{"compound": "Ga2PAs", "space_group": "P213", "method": "PET-OMAD-S (machine-learned potential)", "ΔH_f [eV atom⁻¹]": -0.22}
{"compound": "Mn2Mo", "space_group": "P63/mmc", "method": "PET-OMat-S (machine-learned potential)", "ΔH_f [eV atom⁻¹]": -0.12}
{"compound": "tetragonal HfVSe4", "space_group": "P4/mmm, no. 123", "method": "GGA-PBE", "ΔH_f [eV atom⁻¹]": -0.65}
{"compound": "trigonal Ga3P2As", "space_group": "P3m1, no. 156", "method": "SevenNet-l3i5 (machine-learned potential)", "ΔH_f [eV atom⁻¹]": -0.39}
{"compound": "monoclinic In3AlGaN5", "space_group": "Cm, no. 8", "method": "PBE+D4", "remark": "doubtful: it includes the strain energy of another functional's geometry", "ΔH_f [eV atom⁻¹]": -0.38}
{"compound": "tetragonal Ba3ZnP2S", "space_group": "P4/mmm, no. 123", "method": "DFT-LDA", "ΔH_f [eV atom⁻¹]": -1.26}
{"compound": "rhombohedral Zn5SSe2Te2", "space_group": "R3m, no. 160", "method": "GGA-PBE", "remark": "doubtful: it includes the strain energy of another functional's geometry", "ΔH_f [eV atom⁻¹]": -0.57}
{"compound": "orthorhombic Ga4AlSb5", "space_group": "Imm2, no. 44", "method": "GGA-PBE", "ΔH_f [eV atom⁻¹]": -0.16}
{"compound": "orthorhombic TiWCo3Ni3", "space_group": "Pmm2, no. 25", "method": "GGA-PBE", "ΔH_f [eV atom⁻¹]": -0.20}
{"compound": "tetragonal HfTaC2", "space_group": "P4/mmm, no. 123", "method": "AM05", "ΔH_f [eV atom⁻¹]": -0.88}
{"compound": "cubic RbNaTiF6", "space_group": "F-43m, no. 216", "method": "rSCAN", "remark": "doubtful: it includes the strain energy of another functional's geometry", "ΔH_f [eV atom⁻¹]": -3.47}
{"compound": "BiPTe", "space_group": "P3m1", "method": "PBE+D3(BJ)", "ΔH_f [eV atom⁻¹]": 0.06}
{"compound": "Pb2CoSe2Te", "space_group": "P3m1", "method": "GGA-PBEsol", "ΔH_f [eV atom⁻¹]": -0.26}
{"compound": "rhombohedral PbAl2ZrO6", "space_group": "R32, no. 155", "method": "SevenNet-l3i5 (machine-learned potential)", "ΔH_f [eV atom⁻¹]": -2.51}
{"compound": "orthorhombic CuInClBr", "space_group": "Amm2, no. 38", "method": "optB88-vdW", "ΔH_f [eV atom⁻¹]": -0.66}
{"compound": "HfTi2O6", "space_group": "C2", "method": "SCAN", "remark": "doubtful: it includes the strain energy of another functional's geometry", "ΔH_f [eV atom⁻¹]": -3.34}
{"compound": "cubic ZnCo3C", "space_group": "Pm-3m, no. 221", "method": "PW91", "remark": "doubtful: it includes the strain energy of another functional's geometry", "ΔH_f [eV atom⁻¹]": -0.05}
{"compound": "rhombohedral TaBGe2", "space_group": "R3m, no. 160", "method": "GGA-PBEsol", "ΔH_f [eV atom⁻¹]": 0.13}
{"compound": "cubic perovskite CsCdF3", "space_group": "Pm-3m", "method": "MS2", "ΔH_f [eV atom⁻¹]": -2.45}
{"compound": "hexagonal ReMoTe4", "space_group": "P-6m2, no. 187", "method": "PW91", "remark": "doubtful: it includes the strain energy of another functional's geometry", "ΔH_f [eV atom⁻¹]": -0.04}
{"compound": "rhombohedral GeNbCSn", "space_group": "R3m, no. 160", "method": "rev-vdW-DF2", "ΔH_f [eV atom⁻¹]": 0.36}
{"compound": "orthorhombic Sr2ScNbO6", "space_group": "Pmm2, no. 25", "method": "GGA-PBEsol", "ΔH_f [eV atom⁻¹]": -3.15}
{"compound": "rhombohedral Sn5C4Ge", "space_group": "R3m, no. 160", "method": "DFT-LDA", "ΔH_f [eV atom⁻¹]": 1.06}
{"compound": "hexagonal SbVS4", "space_group": "P-6m2, no. 187", "method": "PBE+D3(BJ)", "ΔH_f [eV atom⁻¹]": -0.40}
{"compound": "tetragonal PbHfO3", "space_group": "I4/mcm, no. 140", "method": "DFT-LDA", "remark": "doubtful: it includes the strain energy of another functional's geometry", "ΔH_f [eV atom⁻¹]": -2.97}
{"compound": "Na2SnHfO4", "space_group": "Cm", "method": "MACE-MPA-0 (machine-learned potential)", "remark": "doubtful: it includes the strain energy of another functional's geometry", "ΔH_f [eV atom⁻¹]": -2.05}
{"compound": "triclinic Ag2NiMo2O8", "space_group": "P-1, no. 2", "method": "PBE+U", "ΔH_f [eV atom⁻¹]": -1.50}
{"compound": "rhombohedral In2GaAs2P5", "space_group": "R3m, no. 160", "method": "r2SCAN meta-GGA", "ΔH_f [eV atom⁻¹]": -0.06}
{"compound": "periclase (MgO)", "method": "rVV10", "ΔH_f [eV atom⁻¹]": -2.92, "expt.": "formation enthalpy -601.7 kJ/mol (NaCl type, 298 K)"}
{"compound": "trigonal CaMg2Sb2", "space_group": "P-3m1, no. 164", "method": "GGA-PBE", "ΔH_f [eV atom⁻¹]": -0.72}
{"compound": "hexagonal AlB7As8", "space_group": "P-6m2, no. 187", "method": "rev-vdW-DF2", "remark": "doubtful: it includes the strain energy of another functional's geometry", "ΔH_f [eV atom⁻¹]": 0.62}
{"compound": "TiIrCoNi", "space_group": "Pmmm", "method": "DFT-LDA", "ΔH_f [eV atom⁻¹]": -0.54}